DFT results

A pair made of As substituting for Si and N substituting for O in low quartz (silicon(IV) oxide) (charge 0, atom: N with 1 As at 1.66 Å and 1 Si at 1.67 Å, part of the defect) was studied in r2SCAN ΔSCF (remark: such values missed their lab check), where its core-level N 1s binding-energy shift (relative to N on O's site at charge -1) equals 2.92 eV, its initial-state part of the N 1s shift (relative to N on O's site at charge -1) equals 3.13 eV and its final-state (screening) part of the N 1s shift (relative to N on O's site at charge -1) equals -0.21 eV.

Within r2SCAN ΔSCF, Al on Hf's site next to N on O's site in monoclinic HfO2 in P21/c (charge +2, on the O site with 3 Hf at 2.04 to 2.14 Å, atom: N with 2 O at 1.43 to 1.47 Å, 1 Al at 1.89 Å and 1 Hf at 2.43 Å, part of the defect) (remark: such values missed their lab check) is found to have a core-level N 1s binding-energy shift (relative to N on O's site at charge -1) of 6.08 eV, an initial-state part of the N 1s shift (relative to N on O's site at charge -1) of 5.39 eV and a final-state (screening) part of the N 1s shift (relative to N on O's site at charge -1) of 0.69 eV.

Within HSE06 ΔSCF on r2SCAN geometries, a pair made of C substituting for Si and Ge substituting for Si in beta-trisilicon tetranitride (charge -2, atom: N with 1 C at 1.48 Å, 1 Si at 1.72 Å and 1 Ge at 1.86 Å, 1.5 Å from the defect) (remark: such values missed their lab check) is found to have a core-level N 1s binding-energy shift (relative to the same site in the perfect crystal) of -0.80 eV and a core-level N 1s binding-energy shift (relative to the mean over N's sites in the perfect crystal) of -0.70 eV.